{"compound": "TaMn6Al3As3", "space_group": "P-6m2", "system": "-3.6% biaxial strain in the (0001) plane", "method": "MACE-MPA-0 (machine-learned potential)", "volume [Å³ per atom]": 13.2}